DFT results

zinc-blende boron monoarsenide, point defect Cr_B, net spin moment: 3 μB for charge 0, 4 μB for charge -1
functional: r²SCAN
remark: such energies were too low in their lab check
photon energy of vertical emission on electron capture at charge 0, if radiative: 0.21 eV
optical ionization energy (vertical) for electron detrapping from charge -1: 0.49 eV
classical (Franck-Condon) emission energy for radiative hole capture at charge -1: 0.88 eV
E_abs for hole photoemission to the valence band from q = 0 (vertical): 1.17 eV

α-beryllium monoxide, point defect H_i, M_tot = 0 μ_B at q = +1, M_tot = 1 μ_B at q = 0, metastable state at q = 0
functional: DD-r2SCAN
remark: one charge is never the lowest (negative U); such values missed their lab check
photon energy of vertical emission on electron capture at charge +1, if radiative: 0.46 eV
optical ionization energy (vertical) for electron detrapping from charge 0: 7.47 eV
classical (Franck-Condon) emission energy for radiative hole capture at charge 0: 4.24 eV
E_abs for hole photoemission to the valence band from q = +1 (vertical): 11.25 eV

bixbyite diindium trioxide, Ga_In–V_In pair, 6-fold O-coordinated In site (mean distance 2.19 Å) and 6-fold O-coordinated In site (mean distance 2.19 Å), total magnetic moment 2 μB for q = +1 and 1 μB for q = 0
functional: HISS
remark: the same atoms are lower as another defect; the host also self-traps holes; such values missed their lab check
classical (Franck-Condon) emission energy for radiative hole capture at charge 0: 0.17 eV
E_abs for hole photoemission to the valence band from q = +1 (vertical): 2.65 eV

wurtzite gallium mononitride, Mg_Ga–Zn_Ga pair, net spin moment: 1 μB for charge -1, 0 μB for charge -2
functional: HSE
remark: the pair isn't bound at some charges; such energies were too low in their lab check
photon energy of vertical emission on electron capture at charge -1, if radiative: 1.66 eV
optical ionization energy (vertical) for electron detrapping from charge -2: 2.59 eV
classical (Franck-Condon) emission energy for radiative hole capture at charge -2: 0.63 eV
E_abs for hole photoemission to the valence band from q = -1 (vertical): 1.55 eV

elemental silicon-I, Au_Si–Bi_Si pair, net spin moment: 0 μB for charge 0, 1 μB for charge -1
functional: HSE
remark: the spin is unsure; such energies were too low in their lab check
photon energy of vertical emission on electron capture at charge 0, if radiative: 0.30 eV
optical ionization energy (vertical) for electron detrapping from charge -1: 0.53 eV
classical (Franck-Condon) emission energy for radiative hole capture at charge -1: 0.61 eV
E_abs for hole photoemission to the valence band from q = 0 (vertical): 0.83 eV

β-trisilicon tetranitride (P6_3/m), Hf_Si–O_i pair, M_tot = 1 μ_B at q = -1, M_tot = 0 μ_B at q = -2, metastable state at q = -1
functional: r²SCAN
remark: one charge is never the lowest (negative U); such energies were too low in their lab check
photon energy of vertical emission on electron capture at charge -1, if radiative: 2.79 eV
E_abs for hole photoemission to the valence band from q = -1 (vertical): 2.20 eV

HfO2 (Pca21), La on Hf's site, net spin 1 μB at charge 0 and 0 μB at charge -1
functional: HSE
remark: the same atoms are lower as another defect; such energies were too low in their lab check
photon energy of vertical emission on electron capture at charge 0, if radiative: 3.78 eV
E_abs for hole photoemission to the valence band from q = 0 (vertical): 2.31 eV

A-type lanthanum sesquioxide, point defect Cu_La, net spin moment: 1 μB for charge +1, 0 μB for charge 0
functional: DD-r2SCAN
remark: it has rearranged away from the named sites; the same atoms are lower as another defect; such values missed their lab check
photon energy of vertical emission on electron capture at charge +1, if radiative: 3.63 eV
optical ionization energy (vertical) for electron detrapping from charge 0: 5.87 eV

zinc-blende gallium monophosphide, point defect P_i, net spin moment: 1 μB for charge 0, 0 μB for charge -1
functional: DD-r2SCAN
remark: such values missed their lab check
photon energy of vertical emission on electron capture at charge 0, if radiative: 0.75 eV
optical ionization energy (vertical) for electron detrapping from charge -1: 1.35 eV
classical (Franck-Condon) emission energy for radiative hole capture at charge -1: 1.00 eV
E_abs for hole photoemission to the valence band from q = 0 (vertical): 1.60 eV

4H-SiC (P63mc), P on C's site next to interstitial C, on the quasi-cubic site of C, net spin 0 μB at charge +3 and 1 μB at charge +2, in a metastable form at charge +3
functional: HSE
remark: it has rearranged away from the named sites; the pair isn't bound at some charges; such energies were too low in their lab check
photon energy of vertical emission on electron capture at charge +3, if radiative: 2.00 eV
E_abs for hole photoemission to the valence band from q = +3 (vertical): 1.14 eV

α-aluminum(III) oxide (R-3c), point defect Mo_Al, net spin moment: 3 μB for charge 0, 2 μB for charge -1
functional: HISS
remark: a lower electronic state was found; such values missed their lab check
photon energy of vertical emission on electron capture at charge 0, if radiative: 0.91 eV
optical ionization energy (vertical) for electron detrapping from charge -1: 3.36 eV
classical (Franck-Condon) emission energy for radiative hole capture at charge -1: 6.08 eV
E_abs for hole photoemission to the valence band from q = 0 (vertical): 8.54 eV

red copper oxide (Cu2O) (Pn-3m), point defect Zn_Cu, net spin moment: 0 μB for charge +1, 1 μB for charge 0
functional: HSE
remark: such energies were too low in their lab check
photon energy of vertical emission on electron capture at charge +1, if radiative: 0.39 eV
optical ionization energy (vertical) for electron detrapping from charge 0: 1.02 eV
classical (Franck-Condon) emission energy for radiative hole capture at charge 0: 1.01 eV
E_abs for hole photoemission to the valence band from q = +1 (vertical): 1.64 eV

ordered Hf0.5Zr0.5O2 (Pc), point defect S_O, O site, CN = 2 Hf + 2 Zr, ⟨d⟩ = 2.19 Å, M = 1 μB (q = +5) and 0 μB (q = +4), metastable geometry for q = +4
functional: HSE
remark: it has rearranged away from the named sites; one charge is never the lowest (negative U); an unsure charge correction; a lower structure may be missing; such energies were too low in their lab check
photon energy of vertical emission on electron capture at charge +5, if radiative: 2.29 eV

zinc-blende gallium monoarsenide, S_As–V_As pair, net spin moment: 0 μB for charge +2, 1 μB for charge +1
functional: DD-r2SCAN
remark: one charge is never the lowest (negative U); the pair isn't bound at some charges; such values missed their lab check
photon energy of vertical emission on electron capture at charge +2, if radiative: 0.30 eV
E_abs for hole photoemission to the valence band from q = +2 (vertical): 1.05 eV

β-gallium sesquioxide (C2/m), point defect Rh_Ga, Ga sublattice position coordinated by 6 O atoms, mean separation 2.00 Å, total spin magnetization 1 μB (charge state +1), 0 μB (charge state 0)
functional: HSE
remark: such energies were too low in their lab check
photon energy of vertical emission on electron capture at charge +1, if radiative: 1.92 eV
optical ionization energy (vertical) for electron detrapping from charge 0: 3.44 eV

cubic yttrium sesquioxide (Ia-3), point defect Co_Y, Y sublattice position coordinated by 6 O atoms, mean separation 2.28 Å, total spin magnetization 4 μB (charge state 0), 3 μB (charge state -1)
functional: r²SCAN
remark: such energies were too low in their lab check
photon energy of vertical emission on electron capture at charge 0, if radiative: 1.88 eV
optical ionization energy (vertical) for electron detrapping from charge -1: 3.85 eV

wurtzite zinc monoxide (P6_3mc), N_O–V_Zn pair, M_tot = 1 μ_B at q = 0, M_tot = 2 μ_B at q = -1, metastable state at q = 0
functional: r²SCAN
remark: one charge is never the lowest (negative U); may be a broken-symmetry spin state; such energies were too low in their lab check
photon energy of vertical emission on electron capture at charge 0, if radiative: 0.82 eV
E_abs for hole photoemission to the valence band from q = 0 (vertical): 0.44 eV

zinc-blende cadmium(II) telluride (F-43m), point defect Ge_Cd, net spin moment: 0 μB for charge +2, 1 μB for charge +1
functional: DD-r2SCAN
remark: such values missed their lab check
photon energy of vertical emission on electron capture at charge +2, if radiative: 0.80 eV
optical ionization energy (vertical) for electron detrapping from charge +1: 1.58 eV
classical (Franck-Condon) emission energy for radiative hole capture at charge +1: 0.22 eV
E_abs for hole photoemission to the valence band from q = +2 (vertical): 1.00 eV

indium gallium zinc oxide (InGaZnO4) (P2/m), Al_Ga–V_Zn pair, cation-ordered structure, total magnetic moment 1 μB for q = -1 and 0 μB for q = -2
functional: HSE
remark: one charge is never the lowest (negative U); such energies were too low in their lab check
photon energy of vertical emission on electron capture at charge -1, if radiative: 0.48 eV
optical ionization energy (vertical) for electron detrapping from charge -2: 2.64 eV
classical (Franck-Condon) emission energy for radiative hole capture at charge -2: 0.38 eV
E_abs for hole photoemission to the valence band from q = -1 (vertical): 2.54 eV

zinc-blende boron nitride, vanadium on the boron site, net spin moment: 1 μB for charge +1, 2 μB for charge 0
functional: r²SCAN
remark: such energies were too low in their lab check
photon energy of vertical emission on electron capture at charge +1, if radiative: 2.92 eV
optical ionization energy (vertical) for electron detrapping from charge 0: 3.91 eV
classical (Franck-Condon) emission energy for radiative hole capture at charge 0: 1.09 eV
E_abs for hole photoemission to the valence band from q = +1 (vertical): 2.08 eV

m-zirconium(IV) oxide, point defect As_O, O sublattice position coordinated by 4 Zr atoms, mean separation 2.21 Å, total spin magnetization 0 μB (charge state +5), 1 μB (charge state +4), metastable state of the +5 defect
functional: DD-r2SCAN
remark: it has rearranged away from the named sites; one charge is never the lowest (negative U); an unsure charge correction; the host also self-traps holes; such values missed their lab check
classical (Franck-Condon) emission energy for radiative hole capture at charge +4: 0.38 eV
E_abs for hole photoemission to the valence band from q = +5 (vertical): 4.89 eV

α-quartz silicon(IV) oxide (P3_221), Ge_Si–H_i pair, net spin moment: 1 μB for charge 0, 0 μB for charge -1
functional: DD-r2SCAN
remark: it has rearranged away from the named sites; one charge is never the lowest (negative U); such values missed their lab check
photon energy of vertical emission on electron capture at charge 0, if radiative: 2.18 eV
optical ionization energy (vertical) for electron detrapping from charge -1: 5.90 eV
classical (Franck-Condon) emission energy for radiative hole capture at charge -1: 4.68 eV
E_abs for hole photoemission to the valence band from q = 0 (vertical): 8.40 eV

C (Fd-3m), Na on C's site, net spin 3 μB at charge 0 and 2 μB at charge -1
functional: HSE
remark: the spin is unsure; such energies were too low in their lab check
photon energy of vertical emission on electron capture at charge 0, if radiative: 1.88 eV
optical ionization energy (vertical) for electron detrapping from charge -1: 2.09 eV
classical (Franck-Condon) emission energy for radiative hole capture at charge -1: 3.20 eV
E_abs for hole photoemission to the valence band from q = 0 (vertical): 3.42 eV

anatase (titanium(IV) oxide), point defect Cu_Ti, net spin moment: 4 μB for charge +1, 3 μB for charge 0
functional: HISS
remark: the same atoms are lower as another defect; such values missed their lab check
photon energy of vertical emission on electron capture at charge +1, if radiative: 1.92 eV

ceria (ceric oxide) (Fm-3m), point defect Sc_Ce, net spin moment: 3 μB for charge +2, 2 μB for charge +1
functional: DD-r2SCAN
remark: the same atoms are lower as another defect; such values missed their lab check
photon energy of vertical emission on electron capture at charge +2, if radiative: 1.55 eV
E_abs for hole photoemission to the valence band from q = +2 (vertical): 2.05 eV

zinc-blende indium monophosphide (F-43m), point defect Na_In, net spin moment: 1 μB for charge -1, 0 μB for charge -2
functional: DD-r2SCAN
remark: such values missed their lab check
photon energy of vertical emission on electron capture at charge -1, if radiative: 0.61 eV
E_abs for hole photoemission to the valence band from q = -1 (vertical): 0.87 eV

antiferrodistortive strontium titanium trioxide, point defect Tc_Ti, net spin moment: 2 μB for charge +1, 3 μB for charge 0
functional: r²SCAN
remark: depends on the cell's size; may include a distortion of the host itself; such energies were too low in their lab check
photon energy of vertical emission on electron capture at charge +1, if radiative: 0.35 eV
optical ionization energy (vertical) for electron detrapping from charge 0: 1.92 eV
classical (Franck-Condon) emission energy for radiative hole capture at charge 0: 0.38 eV
E_abs for hole photoemission to the valence band from q = +1 (vertical): 1.95 eV

B1 magnesium monoxide, point defect Cd_Mg, net spin moment: 1 μB for charge +1, 0 μB for charge 0
functional: HSE
remark: such energies were too low in their lab check
photon energy of vertical emission on electron capture at charge +1, if radiative: 5.34 eV
E_abs for hole photoemission to the valence band from q = +1 (vertical): 1.20 eV

rutile tin(IV) oxide, point defect Zn_Sn, net spin moment: 1 μB for charge -1, 0 μB for charge -2
functional: HSE
remark: such energies were too low in their lab check
photon energy of vertical emission on electron capture at charge -1, if radiative: 0.34 eV
optical ionization energy (vertical) for electron detrapping from charge -2: 2.42 eV
classical (Franck-Condon) emission energy for radiative hole capture at charge -2: 0.44 eV
E_abs for hole photoemission to the valence band from q = -1 (vertical): 2.52 eV

hafnium(IV) silicate (HfSiO4) (I4_1/amd), point defect N_O, M_tot = 1 μ_B at q = +2, M_tot = 0 μ_B at q = +1, metastable state at q = +1
functional: r²SCAN
remark: one charge is never the lowest (negative U); the same atoms are lower as another defect; such energies were too low in their lab check
photon energy of vertical emission on electron capture at charge +2, if radiative: 4.11 eV
E_abs for hole photoemission to the valence band from q = +2 (vertical): 1.88 eV